| Compound | Space group | Case | Theory | Lattice strain perpendicular to the (110) planes [%] |
|---|---|---|---|---|
| RhCo3Ni2Ga6 | I4/mmm | +3% biaxial strain in the (110) plane | r2SCAN meta-GGA | -3.425 |
| rutile MoO2 | P42/mnm | -0.75% biaxial strain in the (110) plane | r2SCAN meta-GGA | 0.369 |
| Zr2Pt2GaBi | I-42d | +2% biaxial strain in the (110) plane | HSE06 hybrid DFT | -1.646 |
| RuIn3 | P42/mnm | +1.5% biaxial strain in the (110) plane | HSE06 hybrid DFT | -0.933 |
| Hf4MoSi3 | I4/mcm | -0.8% biaxial strain in the (110) plane | r2SCAN meta-GGA | 0.408 |
| K4Cd4As2BiSb | I4mm | -2.4% biaxial strain in the (110) plane | HSE06 hybrid DFT | 1.118 |
| WGe2 | I4/mmm | -2.4% biaxial strain in the (110) plane | r2SCAN meta-GGA | 0.836 |
| AgCu2I4 | P-42m | +2% biaxial strain in the (110) plane | r2SCAN meta-GGA | -1.739 |
| Mn2Al | I4/mmm | +0.5% biaxial strain in the (110) plane | r2SCAN meta-GGA | -0.302 |
| Sr2Zn3Al5 | P-4m2 | -1.5% biaxial strain in the (110) plane | r2SCAN meta-GGA | 1.187 |
| Y2SeO6 | I-42m | -2% biaxial strain in the (110) plane | r2SCAN meta-GGA | 1.555 |
| Ta5VCr2 | I4/mmm | +4.5% biaxial strain in the (110) plane | r2SCAN meta-GGA | -4.131 |
| SnCd2S2Se | I4mm | +1.5% biaxial strain in the (110) plane | r2SCAN meta-GGA | -0.883 |
| Cu3AsSe4 | I-42m | +1.5% biaxial strain in the (110) plane | r2SCAN meta-GGA | -1.306 |
| MnIr2Al3 | P4/mmm | -2.4% biaxial strain in the (110) plane | DFT (PBEsol) | 1.693 |
| Pb5S2SeTe2 | I4mm | +1% biaxial strain in the (110) plane | r2SCAN meta-GGA | -0.264 |